Simulation summary

* RhNiMnTa (I-4m2), in the unit cell of TaMnIrRh: DFT (PBEsol) bulk modulus 146 GPa